At the DFT-PBE level, NiCo3Si8 (No. 65) ((010) biaxial strain, ε = +2%) shows a V/N of 13.1 Å³ per atom.
According to DFT-PBEsol, Al7YN8 (No. 65) has a V/N of 9.1 Å³ per atom.
At the PBE+D3(BJ) level, Sn5Cd3O8 (No. 99) shows a V/N of 17.6 Å³ per atom.
At the DFT-PBE level, TiAl2BaO6 (No. 155) shows a V/N of 11.1 Å³ per atom.
According to MACE-MPA-0 (machine-learned potential), Zn2SrAs2 (No. 164) has a V/N of 23.0 Å³ per atom.
At the RPBE level, NiAs2O6 (No. 162) shows a V/N of 10.6 Å³ per atom.
According to MACE-MPA-0 (machine-learned potential), TiNbSi4 (F222) (+1.5% biaxial strain in the (100) plane) has a V/N of 14.8 Å³ per atom.
According to DFT-r2SCAN, Ruddlesden-Popper SnSr2O4 (No. 139) ((110) biaxial strain, ε = -1.6%) has a V/N of 14.6 Å³ per atom.
According to AM05, Cu3Mg3As4 (No. 215) has a V/N of 19.6 Å³ per atom.
According to DFT-PBE, InB2P3 (No. 146) has a V/N of 16.2 Å³ per atom.
According to MACE-MPA-0 (machine-learned potential), Pd2Co5Ni (No. 156) ((0001) biaxial strain, ε = -3%) has a V/N of 11.8 Å³ per atom.
According to DFT (LDA), PtTiSi (No. 62) has a V/N of 14.3 Å³ per atom.